compound, symmetry, system, theory, remark, result
BaSr23Ca8O32, P4/mmm, -, r²SCAN0, -, formation energy -2.97 eV per atom
CrNi2Se4, "C2/m, No. 12", -, r²SCAN, -, magnetic moment 0.00 μB per atom
Al2MgGe2, "P-3m1, No. 164", -, r²SCAN, -, volume 19.7 Å³ per atom
GaCu2S3, "Cc, No. 9", -, r²SCAN+rVV10, -, bulk modulus 90 GPa
SnZnCu2Te2Se2, "C2, No. 5", -, HSE06+D3, -, calculated band gap 0.78 eV
Zr3ScO, "Pm-3m, No. 221", -, r²SCAN, -, shear modulus 63 GPa; Young's modulus 160 GPa
Er2Co2Sn, Cmmm, (010) surface, RPBE, -, adsorption energy of H by RPBE -0.62 eV
AcNbO4, I41/a, (001) surface, r²SCAN, -, adsorption energy of whole H2 in r2SCAN -0.10 eV
InZnAgTe3, "I-42d, No. 122", -, HSE06, -, calculated band gap 1.27 eV
(100)-oriented Pt3Sc4Li surface, "I4/mmm, No. 139", -, RPBE, -, adsorption energy of H by RPBE -1.12 eV; adsorption energy of S by RPBE -3.75 eV; adsorption energy of H less that of S by RPBE 2.62 eV
Al6In17BiO36, "P1, No. 1", -, r²SCAN, -, formation energy -2.16 eV per atom
Ca5Ge3, I4/mcm, (112) surface, r²SCAN, "on (112), with the saddle 0.11 eV below the gas", barrier to splitting gaseous H2 in r2SCAN 0 eV
VLaGe3, "P6_3/mmc, No. 194", -, r²SCAN+rVV10, -, magnetic moment 0.00 μB per atom
sulfur dioxide, "Aea2, No. 41", -, r²SCAN+rVV10, -, formation energy -1.07 eV per atom
Bi5HgNa6, "Cmmm, No. 65", -, r²SCAN+rVV10, -, density 7.04 g/cm³; energy above competing phases 19 meV/atom; cohesive energy 2.05 eV/atom; states at Fermi level 0.35 per eV per atom
(10-10)-oriented aluminum monoxycarbide surface, "P6_3mc, No. 186", -, r²SCAN+rVV10, -, semilocal electron affinity 3.10 eV; semilocal ionisation energy 5.00 eV